Calculated properties

With r²SCAN, we obtain for FeAlB (Cmcm) a largest atomic moment of 1.54 μB, a magnetisation of 0.57 T, a size of the spin polarisation at Fermi level of 20 % and a lead of parallel spins over the best other order of 33 meV per magnetic atom.